{"compound": "Sc3AlN2", "space_group": "P63/mmc", "system": "As substituting for N, 1 in 16", "method": "r2SCAN", "a-axis lattice constant [Å]": 3.237, "lattice constant c [Å]": 19.79, "average bond length at the dopant site (6 nearest neighbors) [Å]": 2.446, "per-atom volume change ΔV/V_0 [%]": 3.027}
{"compound": "Ti6AuAs2", "space_group": "#157", "system": "neutral Ti vacancy (V(Ti)) (6-fold site), 27-atom cell, chemical potentials of the pure elements", "method": "rev-vdW-DF2", "remark": "doubtful: it includes the strain energy of another functional's geometry", "defect formation energy [eV]": 1.44}
{"compound": "Y3NiSn5", "space_group": "#157", "system": "Bi substituting for Sn (Bi(Sn)) (9-fold site), 1/15 substitution", "method": "r2SCAN+SOC", "near-Fermi-level density of states (DOS, window half-width ≈ 0.4 eV) [states/eV per atom]": 0.562}
{"compound": "Hg2Zn2S3Se", "space_group": "#8", "method": "SevenNet-0 (machine-learned potential)", "V/N [Å³ per atom]": 24.4}
{"compound": "Zn4SSe3", "space_group": "P3m1", "system": "(11-20) surface, 5.9 Å film", "method": "PET-OMat-S (machine-learned potential)", "surface energy γ [J/m2]": 0.30}
{"compound": "In2Al4AsSb5", "space_group": "#1", "system": "neutral Sb antisite on the In site (Sb(In)) (next to 1 As and 3 Sb), 24-atom cell, chemical potentials of the pure elements", "method": "TM", "remark": "doubtful: it includes the strain energy of another functional's geometry", "defect formation energy [eV]": 1.25}
{"compound": "TaAl", "space_group": "#194", "system": "neutral Ta antisite on the Al site (Ta(Al)), Ta-rich environment, 36 atoms per supercell", "method": "r2SCAN", "defect formation energy [eV]": 0.45}
{"compound": "TiCoAl2", "system": "(11-20)-oriented film, ~8 Å thick, indexed on the ordered crystal's axes", "method": "PBEsol", "work function φ [eV]": 3.81}
{"compound": "(11-20) BaCaIrGa surface", "space_group": "#160", "system": "4.3 Å thick film", "method": "r2SCAN", "near-Fermi-level density of states (DOS, window half-width ≈ 0.2 eV) [states/eV per atom]": 0.663}
{"compound": "(1 0 0) CsGaBr4 surface", "space_group": "#62", "system": "6.1 Å thick film", "method": "HSE06", "calculated minimum direct energy gap [eV]": 5.214}
{"compound": "HfTiZr4Ga4", "space_group": "P4/m", "method": "HSE06", "ν_VRH": 0.234, "speed of sound (longitudinal, polycrystalline) [km s⁻¹]": 5.503, "aggregate shear-wave velocity V_S [km s⁻¹]": 3.242, "elastic Debye temperature θ_D [K]": 398.1}
{"compound": "(1 1 1) CdO surface", "space_group": "#223", "system": "3.6 Å thick film", "method": "r2SCAN+rVV10", "ionization potential (IP) [eV]": 6.06}
{"compound": "Mg5PdAl", "space_group": "#123", "system": "In substituting for Mg (In(Mg)) (14-fold site), 1/20 substitution", "method": "PBEsol", "near-Fermi-level density of states (DOS, window half-width ≈ 0.4 eV) [states/eV per atom]": 0.348}
{"compound": "RuPb3O6", "space_group": "#36", "system": "neutral H interstitial (H(i)), simulation box of 40 atoms", "method": "PBEsol+DMFT", "max. long-lived d moment (PM state) [μ_B]": 1.284, "instantaneous d-shell moment (maximum over sites) [μ_B]": 1.968}
{"compound": "Pd2Cu3Ag2", "space_group": "Cm", "method": "r2SCAN", "V/N [Å³ per atom]": 14.2}
{"compound": "KAlSe2", "space_group": "C2/c", "method": "MN12-SX", "median energy of optical excitations [eV]": 6.871}
{"compound": "(0 0 1) EuI2 surface", "space_group": "#61", "system": "8.1 Å thick film", "method": "PBEsol", "magnetic moment per atom [Bohr magnetons per atom]": 2.33}
{"compound": "TiTaNbMo6", "space_group": "#149", "method": "LDA", "remark": "doubtful: it includes the strain energy of another functional's geometry", "E_f [eV/atom]": -0.10}
{"compound": "(10-11) Ta7Cr6 surface", "space_group": "#166", "system": "12.6 Å thick film", "method": "r2SCAN", "near-Fermi-level density of states (DOS, window half-width ≈ 0.2 eV) [states/eV per atom]": 0.925}
{"compound": "L10 NiFe", "space_group": "P4/mmm", "system": "Cd substituting for Fe, 1 in 16", "method": "PBEsol", "a-axis lattice constant [Å]": 2.496, "lattice constant c [Å]": 3.536, "average bond length at the dopant site (12 nearest neighbors) [Å]": 2.572, "per-atom volume change ΔV/V_0 [%]": 2.279}
{"compound": "(1 0 0) LaCuCoP2 surface", "space_group": "#119", "system": "3.9 Å thick film", "method": "HSE06", "calculated band gap [eV]": 0.00}
{"compound": "Zr3NbPd2", "system": "(110)-oriented film, film thickness ~10 Å, {110}-oriented with respect to the parent cubic axes, Pt in place of the outermost Pd", "method": "PBEsol", "work function φ [eV]": 3.97}
{"compound": "BaSr2Au3O6", "space_group": "#12", "method": "PBEsol", "V/N [Å³ per atom]": 20.4}
{"compound": "Ta2W3S9Se", "space_group": "#160", "method": "r2SCAN+rVV10+SOC", "near-Fermi-level density of states (DOS, window half-width ≈ 0.4 eV) [states/eV per atom]": 0.260}
{"compound": "Mg3IrGa3Ge2", "space_group": "#157", "system": "Sn substituting for Ge (Sn(Ge)), 1/6 substitution", "method": "MACE-MPA-0 (machine-learned potential)", "energy of substitution [eV]": 0.37}
{"compound": "Pt5Ag7", "space_group": "#6", "system": "neutral Pt antisite on the Ag site (Pt(Ag)) (site 3 of 7), simulation box of 36 atoms", "method": "HSE12s", "near-Fermi-level density of states (DOS, window half-width ≈ 0.4 eV) [states/eV per atom]": 0.345}
{"compound": "(1 1 0) ScV4Ru5 surface", "space_group": "#123", "system": "4.2 Å thick film", "method": "HSE06", "calculated band gap [eV]": 0.00}
{"compound": "Ti2F3I3", "space_group": "Amm2", "method": "r2SCAN+D3(BJ)", "E_f [eV/atom]": -2.23}
{"compound": "Pt2AgSn4", "space_group": "#166", "system": "Al substituting for Sn (Al(Sn)) (4-fold site), 1/16 substitution", "method": "SevenNet-l3i5 (machine-learned potential)", "energy of substitution [eV]": -0.57}
{"compound": "CrRh6Sn", "space_group": "#123", "system": "Pb substituting for Sn (Pb(Sn)), 1/4 substitution", "method": "PBEsol", "near-Fermi-level density of states (DOS, window half-width ≈ 0.4 eV) [states/eV per atom]": 0.873, "spin polarization ratio near the Fermi energy [%]": 12.60, "net spin magnetization integrated over the cell [μ_B]": 2.136, "largest atomic spin magnetic moment [μ_B]": 0.974}
{"compound": "Ti5VRh6", "space_group": "Immm", "method": "PBEsol", "K_0 [GPa]": 217}
{"compound": "ScCu3Ga2", "space_group": "#194", "system": "Ti substituting for Sc (Ti(Sc)), 1/6 substitution", "method": "r2SCAN", "near-Fermi-level density of states (DOS, window half-width ≈ 0.4 eV) [states/eV per atom]": 0.357}